Calculated properties

Within GGA-PBEsol, Ca3SiGe5 (R3) is found to have a density of states within about 0.4 eV of the Fermi level of 0.147 states/eV per atom.
Within SevenNet-0 (machine-learned potential), HgZnCd3SeTe4 (C222) is found to have a formation energy of -0.45 eV per atom.
Within GGA-PBEsol, AlGaAs2 (P3m1) is found to have a calculated widest gap near the Fermi level of 0.809 eV and a calculated gap between filled and empty levels of 0.809 eV.
Within GGA-PBE, a neutral oxygen monovacancy (site 1 of 3) in BST50 (P4/mmm) (30-atom host supercell, chemical potentials taken from the elemental phases) is found to have a formation energy of 5.04 eV.
A (010)-oriented surface of SnGeTe2 (Cm) (t_film = 8.6 Å) was studied in GLLB-SC, where its calculated smallest direct gap equals 1.093 eV.
Within GGA-PBE, In2Sc3N5 (C2/m) is found to have a formation energy of -0.96 eV per atom.
A neutral C vacancy (next to 4 Mo and 2 Nb) in NbMoC2 (Pmm2) (32-atom cell) was studied in r²SCAN, where its density of states within about 0.4 eV of the Fermi level equals 0.515 states/eV per atom.
Within DFT-LDA, SnZn2SiN4 (Pc) (remark: doubtful: it includes the strain energy of another functional's geometry) is found to have a formation energy of -0.61 eV per atom.
The (010) surface of PdNiSi2 (Pmn21) (5.4 Å film) was studied in PET-OMAD-S (machine-learned potential), where its surface energy equals 1.79 J/m².
Within PW91, a sulfur-for-nitrogen substitution in GaW3N (Pm-3m) (25% S-doped) is found to have a density of states within about 0.4 eV of the Fermi level of 0.428 states/eV per atom.
In3Ga3SbAs5 (Cm) was studied in GGA-PBEsol, where its mean distance from Sb to its 4 nearest neighbours equals 2.695 Å and its mean distance from As to its 4 nearest neighbours equals 2.556 Å.
Within revTPSS, Al3Ta3C5 (Cm) is found to have a density of states within about 0.4 eV of the Fermi level of 0.276 states/eV per atom.
Within GGA-PBEsol, a neutral calcium monovacancy (next to 12 Al and 4 Cu) in Al7CuCa2 (P4mm) (40-atom host supercell, chemical potentials taken from the elemental phases) is found to have a formation energy of 3.10 eV.
Within GGA-PBE, In4AgNiCo5Pd (Pmm2) is found to have a volume of 17.1 Å³ per atom.
An atomically thin sheet of GaIn5Te6 was studied in AM05, where its electron affinity equals 3.81 eV.
Within GGA-PBE, CaSi2 (P4332) is found to have a calculated gap between filled and empty levels of 0.000 eV.